{"compound": "zinc-blende SiGe(110) surface", "space_group": "F-43m", "system": "hydrogen-terminated film, 9.8 Å thick", "method": "r2SCAN", "remark": "doubtful: it includes the strain energy of another functional's geometry", "excess energy per unit surface area vs. the bulk and free H2 molecules [J m-2]": 0.234}